Simulation summary

When tetragonal Cu4Ni (space group No. 139) is calculated with DFT-r2SCAN, the computed electronic band gap is 0.00 eV. In experiments on Cu0.8Ni0.2 (alloy), the band gap is 0 eV (metallic, no gap).

We ran HLE17 on trigonal Co2AlSi2 (space group No. 164) (-3% biaxial strain in the (0001) plane, other dimensions held) and found that its computed electronic band gap is 0.00 eV.

When calcium ferrite-type CaAl2O4 (+3% biaxial strain in the (001) plane) is calculated with r2SCANh, the computed electronic band gap is 6.64 eV.

We ran DFT-HSE06 on rhombohedral SrTaSb2 (space group No. 166) and found that its computed electronic band gap is 0.00 eV.